DFT results

lead(II) sulfide, sheet / GGA-PBE / electron affinity (EA) 2.82 eV
monoclinic Ga3 In3 S2 Se4 (Cm), sheet, N = 2 layers / PBEsol+D3(BJ) (remark: doubtful) / electron affinity (EA) 4.18 eV
Ge1 Sb4 Se2 Sn1 Te6, sheet / GGA-PBE / electron affinity (EA) 4.26 eV
monoclinic O3 Tl4 (P2₁/m), sheet, 1 ML / rev-vdW-DF2 / electron affinity (EA) 3.66 eV